DFT results

* WOF4 [C2/c]: rVV10 ΔE_f -2.69 eV per atom; vs experiment: WOF4 (monoclinic, C2/m): formation enthalpy -1445 kJ/mol
* Ba2NbSnO6 [P4/mmm]: DFT-r2SCAN mass per unit volume 6.856 g/cm³, average nearest-neighbor distance ⟨d_NN⟩ 2.228 Å, a-axis lattice constant 5.851 Å, c lattice constant 4.120 Å, avg. NN distance at the Sn site (6 neighbors) 2.076 Å